1. Nb2V3Al (R-3m, #166): RPA@r2SCAN energy of formation -0.12 eV per atom